Simulation summary

amorphous InGaZnO$_{4}$ with one O atom replaced by N, site: O, original coordination: 2 Ga (1.85, 1.86 Å) + 1 Zn (2.11 Å), Fermi level: CBM, reference states: ½N$_{2}$ and ½O$_{2}$ by r2SCAN (remark: a learned potential made the glass; not checked against measurements, and a related check on crystals missed; a single hole may be bound too weakly; one site in one model) → formation energy in charge state 0 4.44 eV
SiMe3Cl adsorbed on TiN(111), with a full layer of O in the places of the next N, undissociated, 1.08 molecules/nm² by RPA@PBEsol//r²SCAN+rVV10 (remark: not checked against measurements; an idealized termination) → adsorption energy (negative if bound) -0.33 eV
orthorhombic (Pca2_1) Hf$_{0.5}$Zr$_{0.5}$O$_{2}$(001) ferroelectric capacitor with Mo(110) electrodes at zero bias, 8 cation planes thick, ordered alloy, bcc Mo strained to fit the film, abrupt single-domain model, polarization counted from cubic fluorite, with Ti in place of all the outermost cations at its top interface, polarized toward the top interface, at the interface that the polarization points toward by r²SCAN+rVV10 (remark: not checked against measurements; the film reconstructed here) → interface distance d from the film's terminal cations to the electrode's first atomic layer 2.42 Å, first-layer buckling of the electrode 0.36 Å, Bader charge summed over the near half of the electrode, per interface area 1.25 e/nm², average Bader charge per O atom in the film's outermost O layer -1.19 e, max. height of film O above the film's terminating cation layer 1.18 Å
β-Si3N4(10-10) with 4.5 NH2 and 4.5 NH per nm², Hf atom (in Cl3Hf; bonded to 3 Cl, and to 2 N of the surface) of the adsorbed product of the step N-H* + HfCl4 → N-HfCl3* + HCl, coverage 0.76 per nm² by r²SCAN ΔSCF on r²SCAN+rVV10 geometries (remark: its lab check passed, but had no case like this; its calibration, in a metal, may not carry over; the product may have lower forms; less sure, as electrons probably drifted into a level that the hole pulls down; less sure for a transition metal in a compound) → Hf 4f7/2 core-level binding energy (CLBE, from the surface's pre-adsorption vacuum level, aligned to one measured peak) 21.16 eV
ferroelectric o-phase (Pca21) Hf$_{0.5}$Zr$_{0.5}$O$_{2}$ (001) layer between two grounded Ti-terminated TiN (111) contacts, 8 cation planes thick, ordered alloy, rock-salt TiN strained to fit the film, abrupt single-domain model, polarization counted from cubic fluorite, with 1/6 O added for each outermost cation at its top interface, at the top electrode by TASK on r²SCAN+rVV10 geometries (remark: the same calculation in r2SCAN+rVV10 missed its lab check; sensitive to spin; includes any change in the interface's bonding) → change in the interfacial barrier E$_{C}$ − E$_{F}$ on ferroelectric switching (P away from minus toward the electrode) -0.01 eV
single Mo atom adsorbed on a pseudomorphic Pd bilayer on Ru(0001) by transition-state theory on RPBE with r²SCAN+rVV10's prefactor (remark: not checked against measurements; functionals disagree on its spin; the added element's arrangement is assumed; only a scale, as the barrier is under 3 kT) → single-path hopping rate in the most favorable direction at 25 °C 1.8e+11 s⁻¹, single-path hopping rate in the most favorable direction at 100 °C 3e+11 s⁻¹, single-path hopping rate in the most favorable direction at 250 °C 5.3e+11 s⁻¹, single-path hopping rate in the most favorable direction at 400 °C 7.3e+11 s⁻¹
removal of one chlorine atom from an isolated BOCl molecule to leave BO by B2GP-PLYP-D3(BJ)//ωB97X-D3(BJ) (remark: not checked against measurements) → bond dissociation energy (BDE) at 0 K 5.10 eV
YCuAs$_{2}$ [P4/nmm], r2SCAN-optimized geometry by r²SCAN+SOC + Boltzmann transport with a constant mean free path (remark: the same calculation in r2SCAN missed its lab check; the mean Hall coefficient's sign depends on the scattering that is assumed; so anisotropic that a polycrystal's value can lie far from the mean; numerically unsure, as it hardly conducts in one direction) → normal Hall coefficient at 295 K (low field along a, negative for n-type conduction) 0.145 ×10⁻¹⁰ m³/C, initial slope dρ_H/dB of the ordinary Hall resistivity at 295 K for B ∥ c (negative if electron-like) 2.34 ×10⁻¹⁰ m³/C, ordinary ⟨R$_{H}$⟩ (295 K, B → 0, orientation average) 0.878 ×10⁻¹⁰ m³/C
amorphous Ga$_{2}$O$_{3}$ (a-Ga$_{2}$O$_{3}$), O atom (bonded to 3 Ga; to 4 Ga without the defect; 2.79 Å from the defect) at interstitial H (charge +1; as a hydroxyl; nearest metals Ga at 2.5 Å, Ga at 2.7 Å, Ga at 2.8 Å, Ga at 2.8 Å and Ga at 2.8 Å) by HSE06 on r²SCAN geometries (remark: such values missed their lab check; a learned potential made the glass; the sign means little, as η is near 1) → nuclear quadrupole coupling constant C_Q of ¹⁷O 4.14 MHz
PF3 adsorbed on Al/Ir-terminated IrAl(110) by rev-vdW-DF2 (remark: this method missed its lab check) → adsorption energy E$_{ads}$ (negative = bound) -1.98 eV, energy of formation from HF(g), PH$_{3}$(g) and H$_{2}$(g) -3.38 eV
bare Cu(111), reaction MoOCl4 → MoOCl3* + Cl*, 0.88 nm² cell by optB88-vdW//r²SCAN+rVV10 (remark: not checked against measurements) → final-state energy with products adsorbed, relative to reactants at infinite separation -2.28 eV
Σ5 (310)[001] symmetric tilt coincidence-site-lattice boundary in CsCl-type RuAl with Sn occupying the Ru site, 1 solute atom per 0.84 nm² by r2SCAN (remark: not checked against measurements) → effect of solute on work of separation, per solute atom, Rice-Wang (positive = cohesion-enhancing, negative = embrittling), ground-state solute site on either fracture surface -2.59 eV, change in work of separation per area, solute in the most favourable surface site on either side of the fracture -0.49 J m⁻², surface binding energy of the solute with respect to a substitutional site in bulk RuAl, most stable site on either fracture surface, negative for binding -3.56 eV
dimerized Si$_{0.5}$Ge$_{0.5}$(100)-(2×1) with all dimer atoms singly capped by hydrogen, etch step (*Ge)(*GeH)(*Si)Si(OH) + H2O(g) → (*Ge)(*GeH)Si(OH)2 + *SiH (H2O breaking the Si-Si back bond), initial d(Si–O) = 1.66 Å, d(Si–Si) = 2.36 Å, d(Si–Ge) = 2.40 and 2.47 Å at the reacting Si, 2.36 Å bond cleaved, 1.22 nm² supercell by rev-vdW-DF2//r²SCAN+rVV10 (remark: r2SCAN+rVV10 missed its lab check on barriers; one random arrangement of the alloy) → ΔE‡ relative to the adsorbed reactants 1.54 eV, barrier height relative to the separated reactants 1.05 eV, backward activation energy E$_{a}$,b 1.47 eV
gaseous MoCl2(PMe3)⁻, sextet, anion of: dichloro(trimethylphosphine)molybdenum by PBE0-D3(BJ)//ωB97X-D3(BJ) (remark: a ground state's spin is unsure) → relative electronic energy of the quartet state (sextet = 0) 0.03 eV
La in place of Hf paired with a vacancy of O at the 180° domain wall on (100) in polar orthorhombic (Pca21) Hf0.5Zr0.5O2, with the tetragonal pattern reversed and the polar layers in register, cations ordered in planes that alternate along c, charge +1, defect at (0, 0, 0) and (0.25, -0.25, -0.25) of the non-polar parent's cell, 3-fold O site, one defect per 51 Å² of wall, wall moving with oxygen crossing the cation plane by r²SCAN on r²SCAN+rVV10 geometries (remark: not checked against measurements) → domain-wall propagation barrier in the absence of the defect, at equal wall area 0.105 eV
amorphous oxide of In and Zn in the atomic ratio 1:2, O vacancy (charge +1; the missing O was bonded to 2 In and 2 Zn; nearest metals In at 1.8 Å, Zn at 2.0 Å, In at 2.6 Å, Zn at 3.0 Å and Zn at 3.0 Å) by LAK on r²SCAN geometries (remark: not checked against measurements; a learned potential made the glass; this form is never the stable one in HSE06) → In, Ga and H hyperfine-induced ESR width (SD of the full spectrum about its centre) 287.3 mT, standard deviation of the complete electron paramagnetic resonance line shape from hyperfine coupling to all indium, gallium and hydrogen nuclei but the single largest contributor 4.7 mT, normalized participation ratio of the spin density (~160-atom cell) 0.055
α-quartz SiO2 [P3221], Al on Si's site next to C on Si's site, charge +1, spin 1, about C1 symmetry, nucleus: Al with 4 O at 1.68 to 1.81 Å, part of the defect, 3.56 Å from the atom with the most spin by DD-PBE0 on HSE06 geometries → ²⁷Al quadrupolar coupling constant -13.8 MHz, spin density integrated over the atom's Voronoi cell -0.010 electrons
a shorted capacitor of wurtzite Al0.75Sc0.25N (0001) between Ta-ended TaN(111) electrodes, 8 cation planes thick, ordered alloy with zigzag chains of the rarer cation, rock-salt TaN strained to fit the film, abrupt single-domain model, planes counted from the interface that the polarization points away from by r²SCAN+rVV10 (remark: not checked against measurements; an electrode reconstructed) → mean cation Bader charge q$_{Bader}$ in cation plane 1 2.24 e, mean cation Bader charge q$_{Bader}$ in cation plane 2 2.26 e, mean cation Bader charge q$_{Bader}$ in cation plane 3 2.26 e, mean cation Bader charge q$_{Bader}$ in cation plane 4 2.26 e, mean cation Bader charge q$_{Bader}$ in cation plane 5 2.26 e, mean cation Bader charge q$_{Bader}$ in cation plane 6 2.26 e
one Al atom on a free-standing trigonal-prismatic (1H) WS$_{2}$ monolayer lacking one S atom in the upper face and the S atom directly beneath it by RPBE on r²SCAN+rVV10 geometries (remark: the same calculation in r2SCAN+rVV10 missed its lab check) → binding energy at the most stable site, relative to the free atom (positive = bound) 1.40 eV, transition-state energy relative to the isolated atom, for passage through the sheet 1.98 eV, ΔE$_{min}$ (ref. adatom on pristine sheet) -0.90 eV, relative energy of the pass-through transition state (zero: adatom on pristine sheet) 2.49 eV
gas-phase ion-pair formation e⁻ + ZrCp(NMe2) → Zr(NMe2)⁺ (rearranged) + Cp⁻ + e⁻ by B2GP-PLYP-D3(BJ)//ωB97X-D3(BJ) (remark: not checked against measurements) → thermodynamic threshold (T = 0 K) 8.39 eV
gas-phase dissociative electron attachment e⁻ + SnCl3(OPh) → SnCl2(OPh)⁻ + Cl by B2GP-PLYP-D3(BJ)//ωB97X-D3(BJ) (remark: not checked against measurements) → thermodynamic threshold (T = 0 K) -0.64 eV
fourth transition state in the aqueous cleavage of the Si-N bond of Si(NH2)2(OH)-NHSiH3 (a cluster model of silicon nitride) by two HF, 3 further explicit waters, etchant at 1 mol/L, its parts already together, associative path; at this point: H transfer by ωB97M-V/SMD//B3LYP-D4 → Wiberg index of the scissile Si–N bond to the leaving group 0.52, IAO atomic charge at the Si centre 1.85 e, q$_{IAO}$(leaving N) -1.03 e
CH/θ-CuAl$_{2}$(001) (Al-terminated) by optB88-vdW//rev-vdW-DF2 (remark: the same calculation in rev-vdW-DF2 missed its lab check) → formation energy relative to CH$_{4}$(g) and H$_{2}$(g) 0.63 eV
amorphous phase of In-Ga-Zn-O with 1:3:2 cation stoichiometry, O atom (bonded to 1 In, 1 Ga and 2 Zn; 2.90 Å from the defect) at an O vacancy (charge 0; the missing O was bonded to 1 In, 1 Ga and 1 Zn; nearest metals Zn at 1.5 Å, Ga at 1.6 Å, In at 2.5 Å, Ga at 3.1 Å and Ga at 3.1 Å) by r2SCAN (remark: such values missed their lab check; a learned potential made the glass) → nuclear quadrupole coupling constant C_Q of ¹⁷O -2.52 MHz, asymmetry parameter of the nuclear quadrupole interaction 0.50
the reaction cyclo[CCCHCH(O)CHCH]* → cyclo[CCCCHCH(O)CH]* + H* on Mo(110) by harmonic transition-state theory on rev-vdW-DF2 (remark: this method missed its lab check on barriers) → log10 of the forward rate coefficient in s⁻¹ at 200 °C 1.0, log10 of the forward rate coefficient in s⁻¹ at 300 °C 3.2, log10 of the forward rate coefficient in s⁻¹ at 400 °C 4.7, log10 of the site-normalized backward rate constant in s⁻¹ at unit coverages, 300 °C 4.1
the aqueous cleavage of the Si-Si bond of Si(AsH2)(SiH3)(OH)-SiH3 (a cluster model of silicon with arsenic) by OH⁻, 3 further explicit waters, etchant at 1 mol/L, associative path by ωB97M-V/C-PCM//B3LYP-D4 (remark: this method missed its lab check) → G(product complex) − G(separated reactants) at 25 °C -107.6 kJ/mol
polar orthorhombic (Pca21) HfO$_{2}$ with Lu on 6.25% of the cation sites and compensating vacancies on 1.56% of the O sites, zero stress, one Hf$_{30}$Lu$_{2}$O$_{63}$ special quasirandom structure (SQS) by r²SCAN+rVV10 (remark: not checked against measurements) → unit-cell parameter a 5.238 Å, cell parameter b 5.029 Å, cell length c 5.067 Å
reaction Rh(cod)Cp(g) + 1/2 CH3OH(g) → Rh(s) + cod(g) + CpH(g) + 1/2 HCHO(g), cod: 1,5-cyclooctadiene by ωB97M-V with measured sublimation enthalpies (remark: this method missed its lab check) → 298 K reaction enthalpy 0.30 eV
EtCpH adsorbed on Al/Ni-terminated NiAl(110), EtCpH: 1-ethylcyclopentadiene by rev-vdW-DF2 → shortest interfacial C–Ni bond, adsorbate C to surface Ni 2.14 Å, d$_{max}$(C-C) within the adsorbate 1.53 Å
skutterudite LaOs$_{4}$As$_{12}$, r2SCAN-optimized geometry by r²SCAN+SOC → Fermi velocity averaged over the Fermi surface 2.32 ×10⁵ m/s
amorphous phase of In-Ga-Zn-O with 1:1:2 cation stoichiometry, H atom (neighbours Ga at 1.66 Å (which has 3 O), Zn at 1.83 Å (3 O), In at 2.20 Å (5 O); nearest O at 2.65 and 2.66 Å) at an O vacancy holding one H (charge 0; as H on metal; the missing O was bonded to 1 In, 1 Ga and 2 Zn; nearest metals Zn at 1.9 Å, Ga at 2.0 Å, In at 2.1 Å, Zn at 2.3 Å and Zn at 3.4 Å) by r2SCAN (remark: a learned potential made the glass; it may ionize in a larger cell; this form is never the stable one in HSE06) → s-projected atomic spin population (PAW sphere) 0.002 electrons
heavily tellurium-doped 3C-SiC (F-43m) with 1.56% carbon-site substitution (7.6×10²⁰ cm⁻³), neutral dopants arranged periodically, fixed undoped r2SCAN cell, without spin-orbit interaction by r2SCAN (remark: not checked against measurements) → shift with doping of the lowest-lying state of the split conduction band minimum (CBM) -0.463 eV, CB-edge spectral weight in the lowest split level 31 %, shift of the second-lowest split CBM level upon doping 0.019 eV, CB-edge spectral weight in the 2nd-lowest split level 66 %